First-principles data

With HSE, we obtain for alpha-Al2O3 in R-3c a theoretical VBM–CBM gap of 8.10 eV. When it is measured, the band gap is 9.0 eV (α (corundum), approximate value). Calculations on RbMnCl3 in Pm-3m, no. 221 with HSE yield a theoretical VBM–CBM gap of 5.36 eV. With HSE, we obtain for ScVBO4 in Pnma, no. 62 a theoretical VBM–CBM gap of 3.38 eV. Calculations on zinc-blende ZnSe with an optimally tuned hybrid with spin-orbit coupling yield a theoretical VBM–CBM gap of 2.83 eV. When it is measured, the band gap is 2.67 eV (zincblende). With HSE, we obtain for K2PdTe2 in Cmc2_1, no. 36 a theoretical VBM–CBM gap of 1.58 eV. Calculations on IrAgPb in Pnma, no. 62 with r²SCAN yield a theoretical VBM–CBM gap of 0.00 eV. Calculations on WCoP in Pnma, no. 62 with GGA-PBE yield a theoretical VBM–CBM gap of 0.00 eV. With HSE, we obtain for NaBa2NbO4(O2) in Amm2 a theoretical VBM–CBM gap of 1.30 eV. Calculations on BiAu3S3 in P-3m1, no. 164 with HSE yield a theoretical VBM–CBM gap of 1.27 eV. Calculations on Tm2Ir3Cu in Cm, no. 8 with r²SCAN (remark: 4f levels left out) yield a theoretical VBM–CBM gap of 0.00 eV. With r2SCAN+rVV10, we obtain for CoTeCl in P6_3/mmc, no. 194 a theoretical VBM–CBM gap of 1.13 eV. With GGA-PBE, we obtain for ScPt2Ga in Fm-3m, no. 225 a theoretical VBM–CBM gap of 0.00 eV. With HSE, we obtain for CsRbZrF6 in P63mc a theoretical VBM–CBM gap of 9.29 eV. With HSE, we obtain for Tl2HgGeTe4 in I-42m, no. 121 a theoretical VBM–CBM gap of 0.41 eV. Calculations on 6H-Ba3ZnSb2O9 with r2SCANh yield a theoretical VBM–CBM gap of 4.10 eV. Calculations on Y2NCl3 in C2/c, no. 15 with HSE yield a theoretical VBM–CBM gap of 4.95 eV. With DD-r2SCANH with spin-orbit coupling, we obtain for CsAgCl2 in I-42d a theoretical VBM–CBM gap of 5.13 eV. Experimentally, CsAgCl2 (Cmcm) has an optical gap of 4.38 eV (powder, indirect, microcrystals grown with NaCl additive (Na/Ag = 0.5), Tauc plot). With r²SCAN, we obtain for ThTi2N4 in R-3m a theoretical VBM–CBM gap of 0.40 eV. With HSE, we obtain for NaHF2 in I4/mcm, no. 140 a theoretical VBM–CBM gap of 9.22 eV. Calculations on PbZnIn2Se4 in Cmc21 with HSE yield a theoretical VBM–CBM gap of 0.99 eV. With HSEsol, we obtain for K2AgP in Cmcm, no. 63 a theoretical VBM–CBM gap of 1.75 eV. Calculations on PbI2 in P63/mmc with HSE yield a theoretical VBM–CBM gap of 2.64 eV. As measured, PbI2 (P-3m1) has a band gap of 2.32 eV (298 K, direct). Calculations on La3MgC in Pm-3m, no. 221 with r²SCAN yield a theoretical VBM–CBM gap of 0.00 eV. With HSE, we obtain for Mg(OH)2 in Cm a theoretical VBM–CBM gap of 6.38 eV. With r2SCANh, we obtain for GeS2 in I-42d, no. 122 a theoretical VBM–CBM gap of 3.67 eV. Measurements on GeS2 (amorphous) find an optical gap of 3.2 eV (298 K, approximate). Calculations on RbBaGdH6 in Pmn21 with r²SCAN yield a theoretical VBM–CBM gap of 3.32 eV. Calculations on Hg4SeF2 in Fmm2, no. 42 (start: r²SCAN) with GW (G0W0@r2SCAN) yield a theoretical VBM–CBM gap of 1.94 eV. With r2SCAN+D4, we obtain for As4S7 in P-1, no. 2 a theoretical VBM–CBM gap of 1.69 eV. Calculations on BaLaAlO4 in I4mm, no. 107 with r²SCAN yield a theoretical VBM–CBM gap of 3.15 eV. With HSE, we obtain for RbKNaSb in F-43m, no. 216 a theoretical VBM–CBM gap of 1.44 eV. Calculations on Rb3YBr6 in P2_1/c, no. 14 with HSE yield a theoretical VBM–CBM gap of 5.80 eV. With r2SCAN+rVV10, we obtain for KTl5S3 in P31m, no. 157 a theoretical VBM–CBM gap of 0.41 eV.